Simulation summary

crystal & symmetry & case & functional & remark & E_f [eV/atom] \\
\hline
C3CuS6Ta6 & C2/m, monoclinic & - & HSE06 & doubtful: it includes the strain energy of another functional's geometry & -1.0 \\
KTaN2 & Fd-3m & - & mBEEF & - & -1.0 \\
C3H5NSe2 & P-1, triclinic & - & r2SCAN+D3(BJ) & - & 0.0 \\
YNi4Si6 & I-42m & - & PBEsol & - & -0.5 \\
InPdSn4 & P4/mmm, tetragonal & - & r2SCAN+SOC & - & -0.1 \\
CrZn12 & Im-3 & - & HSE06 & not the ground state; doubtful & 0.1 \\
AgScSrTe3 & P21/m, monoclinic & - & MACE-MPA-0+D3(BJ) (machine-learned potential) & doubtful: it relaxed to a cell whose proportions differ from the given one's by over 8% & -1.1 \\
AsBaF & Cmcm, orthorhombic & - & TPSS & doubtful: it includes the strain energy of another functional's geometry & -2.4 \\
Bi2O6PbSr & R3, rhombohedral & - & r2SCAN & - & -1.6 \\
H2Li2OS & P1, triclinic & P1 order with 58% unlike pairs & MACE-MPA-0 (machine-learned potential) & - & -1.2 \\
La2MnNi3Si4 & P-4m2, tetragonal & - & PET-OMat-S (machine-learned potential) & - & -0.7 \\
Au2CuIn & P4/mmm & - & r2SCAN & - & -0.1 \\
B2CaSe6Y & R-3, rhombohedral & - & WC & doubtful: it includes the strain energy of another functional's geometry & -0.7 \\
Cu2MnPt2 & R-3m, rhombohedral & - & WC & not the ground state; doubtful: it includes the strain energy of another functional's geometry & 0.1 \\
Mo2Te6W & P-6m2, hexagonal & - & r2SCAN & doubtful: it includes the strain energy of another functional's geometry & -0.2 \\
ordered Mo0.25W0.75Co2 & P-4m2, tetragonal & - & PBEsol & - & 0.0 \\
normal spinel Mg2O4Sn & Fd-3m, cubic & - & HSE06 & doubtful: it includes the strain energy of another functional's geometry & -2.4 \\
Ba2IrNbO6 & Fm-3m, cubic & - & LDA & - & -2.8 \\
Ca2ScAgTe4 & P2/m & - & MS2 & doubtful: it includes the strain energy of another functional's geometry & -1.2 \\
Sr2ZnGa & R3m & - & MS-B86bl & doubtful: it includes the strain energy of another functional's geometry & -0.3 \\
UPt5Al2 & I4/mmm & - & PBEsol & - & -0.8 \\
Cr2Ir3Zn & P4/mmm, tetragonal & - & vdW-DF-cx & doubtful: it includes the strain energy of another functional's geometry & -0.2 \\
Cl6FeKY & P312, trigonal & - & LDA & doubtful: it includes the strain energy of another functional's geometry & -1.8 \\
ordered WTe1.75Se0.25 & Cm, monoclinic & - & r2SCAN+rVV10 & - & -0.1 \\
AsCdCs2H & P21/m, monoclinic & - & LDA & doubtful: it includes the strain energy of another functional's geometry & -0.4 \\
NiCo6Ag & P4/mmm & - & PBEsol & - & 0.2 \\
B6InSb7 & R3, rhombohedral & - & HSE06 & - & 0.4 \\
InMg2Y3 & P-3m1, trigonal & - & r2SCAN & - & -0.3 \\
Hg5ZnS3Se3 & P3m1 & - & HSE06 & doubtful: it includes the strain energy of another functional's geometry & -0.3 \\
La4Y2Ge3Se3 & C2/m & - & optB88-vdW & doubtful: it includes the strain energy of another functional's geometry & -1.5 \\
ordered Sn0.5Ge1.5Pb3 & R3m, rhombohedral & - & AM05 & doubtful: it includes the strain energy of another functional's geometry & 0.3 \\
FeRh2Zn & P4/mmm, tetragonal & - & PET-OMat-S (machine-learned potential) & - & -0.3 \\